Calculations on Tl4SnSe8 (R3m, no. 160) (-1.5% uniaxial strain along [0001]) with r2SCAN yield an energy relative to the unstrained cell of 1.055 meV/atom and a uniaxial stress, positive in tension of -0.738 GPa.
With PET-OMAD-S (machine-learned potential), we obtain for Zr3GaN (Cmcm) (+2% uniaxial strain along [001]) an energy relative to the unstrained cell of 4.012 meV/atom and a uniaxial stress, positive in tension of 3.838 GPa.
With PBEsol, we obtain for Rb3TcO4 (I-42m, no. 121) (+1% uniaxial strain along [100]) an energy relative to the unstrained cell of 0.301 meV/atom and a uniaxial stress, positive in tension of 0.484 GPa.
Calculations on Sb2AsS2 (C2/m, no. 12) (+2.25% biaxial strain in the (001) plane, other dimensions held) with rVV10 yield an energy relative to the unstrained cell of 6.520 meV/atom and a mean in-plane stress, positive in tension of 1.689 GPa.
Calculations on YScO4 (Cm) (-1% biaxial strain in the (001) plane) with SevenNet-0 (machine-learned potential) yield an energy relative to the unstrained cell of 1.528 meV/atom and a mean in-plane stress, positive in tension of -2.064 GPa.
Calculations on PtNi2In4 (R-3m) (-1.5% uniaxial strain along [0001]) with MACE-MPA-0 (machine-learned potential) yield an energy relative to the unstrained cell of 0.842 meV/atom and a uniaxial stress, positive in tension of -0.932 GPa.
Calculations on SrMg6Al2 (P4/mmm) (-0.75% biaxial strain in the (001) plane) with vdW-DF-cx yield an energy relative to the unstrained cell of 0.479 meV/atom and a mean in-plane stress, positive in tension of -0.479 GPa.
Calculations on TiWCo9Cu (R3m, no. 160) (+0.75% uniaxial strain along [1-100]) with EAM (force field) yield an energy relative to the unstrained cell of 0.071 meV/atom and a uniaxial stress, positive in tension of 0.335 GPa.
With MACE-MPA-0 (machine-learned potential), we obtain for AgAu2Pb (Cmc21) (-2.25% biaxial strain in the (100) plane, other dimensions held) an energy relative to the unstrained cell of 11.66 meV/atom and a mean in-plane stress, positive in tension of -4.061 GPa.
Calculations on luzonite (Cu3AsS4) (-2.4% biaxial strain in the (100) plane) with PET-OMAD-S (machine-learned potential) yield an energy relative to the unstrained cell of 5.332 meV/atom and a mean in-plane stress, positive in tension of -2.006 GPa.
With PET-OMat-S (machine-learned potential), we obtain for Fe7Co2 (P-3m1, no. 164) (+1.5% biaxial strain in the (0001) plane) an energy relative to the unstrained cell of 5.804 meV/atom and a mean in-plane stress, positive in tension of 5.366 GPa.
With PET-OMat-S (machine-learned potential), we obtain for Fe8Ag (I4/mmm, no. 139) (-3.6% biaxial strain in the (001) plane, other dimensions held) an energy relative to the unstrained cell of 25.45 meV/atom and a mean in-plane stress, positive in tension of -3.941 GPa.
Calculations on LiNbO3-type ZnTiO3 (R3c) (+1.5% shear strain between [0001] and [1-100]) with MACE-MPA-0 (machine-learned potential) yield an energy relative to the unstrained cell of 0.402 meV/atom and a shear stress of 0.799 GPa.
With CHGNet 0.3.0 (machine-learned potential), we obtain for MnP-type MoAs (Pnma) (-1% biaxial strain in the (001) plane) an energy relative to the unstrained cell of 1.011 meV/atom and a mean in-plane stress, positive in tension of -0.971 GPa.
Calculations on hexagonal InGaO3 (P63/mmc, no. 194) (+2.25% shear strain between [1-100] and [0001]) with SevenNet-l3i5 (machine-learned potential) yield an energy relative to the unstrained cell of 1.645 meV/atom and a shear stress of 1.954 GPa.
With PBEsol, we obtain for ScV2 (P6/mmm) (+2% biaxial strain in the (0001) plane) (remark: doubtful) an energy relative to the unstrained cell of 9.335 meV/atom.
With SevenNet-0 (machine-learned potential), we obtain for PdSn3 (Cmce, no. 64) (-1% biaxial strain in the (001) plane) an energy relative to the unstrained cell of 0.672 meV/atom and a mean in-plane stress, positive in tension of -0.454 GPa.
With PBEsol, we obtain for CsCl-type CsBr (-1.6% biaxial strain in the (110) plane) an energy relative to the unstrained cell of 2.171 meV/atom and a mean in-plane stress, positive in tension of -0.564 GPa.
With r2SCAN, we obtain for dolomite CaMgC2O6 (+0.8% uniaxial strain along [11-20]) an energy relative to the unstrained cell of 0.316 meV/atom and a uniaxial stress, positive in tension of 1.178 GPa.
Calculations on HgGaBr4 (P-1, no. 2) (+3% biaxial strain in the (001) plane) with rev-vdW-DF2 yield an energy relative to the unstrained cell of 2.871 meV/atom and a mean in-plane stress, positive in tension of 0.522 GPa.
With HSE06, we obtain for Ta4Pt5Pd (P4/mmm, no. 123) (+1.5% uniaxial strain along [100]) (remark: doubtful) an energy relative to the unstrained cell of 4.314 meV/atom.
Calculations on BaLa2Ir (R-3m) (-0.5% biaxial strain in the (0001) plane) with PET-OMat-S (machine-learned potential) yield an energy relative to the unstrained cell of 0.359 meV/atom and a mean in-plane stress, positive in tension of -0.283 GPa.
With rVV10, we obtain for C13H10N4O5 (C2, no. 5) (+3% biaxial strain in the (010) plane, other dimensions held) an energy relative to the unstrained cell of 2.007 meV/atom and a mean in-plane stress, positive in tension of 0.963 GPa.
With MACE-MPA-0 (machine-learned potential), we obtain for Ag4Sn3Se8 (R-3m, no. 166) (-2.4% biaxial strain in the (11-20) plane) an energy relative to the unstrained cell of 1.840 meV/atom and a mean in-plane stress, positive in tension of -1.654 GPa.
Calculations on BaNb2O6 (Pmma) (+1.6% biaxial strain in the (010) plane) with PBEsol yield an energy relative to the unstrained cell of 6.096 meV/atom and a mean in-plane stress, positive in tension of 4.665 GPa.
Calculations on Zr5NiZn4 (P4/mmm, no. 123) (+1.6% biaxial strain in the (001) plane, other dimensions held) with MACE-MPA-0 (machine-learned potential) yield an energy relative to the unstrained cell of 6.541 meV/atom and a mean in-plane stress, positive in tension of 3.497 GPa.
With PET-MAD-S 1.6 (machine-learned potential), we obtain for rock-salt PbS (-0.5% biaxial strain in the (110) plane) an energy relative to the unstrained cell of 0.390 meV/atom and a mean in-plane stress, positive in tension of -0.482 GPa.
Calculations on Hg3Zn5S6Se2 (P3m1, no. 156) (-1.6% biaxial strain in the (0001) plane) with r2SCAN yield an energy relative to the unstrained cell of 4.176 meV/atom and a mean in-plane stress, positive in tension of -1.809 GPa.
With PET-OMat-S+D3(BJ) (machine-learned potential), we obtain for Be2Zn3S3Te2 (R3m, no. 160) (+5.4% shear strain between [0001] and [1-100]) an energy relative to the unstrained cell of 4.737 meV/atom and a shear stress of 1.353 GPa.
With PBEsol, we obtain for Ag3Sn (P63/mmc) (+1.6% biaxial strain in the (10-10) plane) an energy relative to the unstrained cell of 3.145 meV/atom and a mean in-plane stress, positive in tension of 1.727 GPa.
With GAM, we obtain for CdHg3S4 (R3m, no. 160) (-2.4% uniaxial strain along [11-20]) an energy relative to the unstrained cell of 2.530 meV/atom and a uniaxial stress, positive in tension of -1.101 GPa.
With r2SCAN, we obtain for CuInTe2 (Pmn21, no. 31) (+1.5% biaxial strain in the (001) plane) an energy relative to the unstrained cell of 2.342 meV/atom and a mean in-plane stress, positive in tension of 0.808 GPa.